r2SCAN on r2SCAN+rVV10 geometries gives a surface Si atom (bonded to 3 Co and 3 Si, and to N of the adsorbate; level with the adsorbate-free surface's top heavy atom) beside intact adsorbed HNEtMe on bare CoSi2(111), ending in a Si-Co-Si trilayer (coverage 0.91 per nm²) a Bader charge of Si (ground state) of 0.88 e and a Bader charge of Si (with the core hole, counting its charge) of 0.02 e.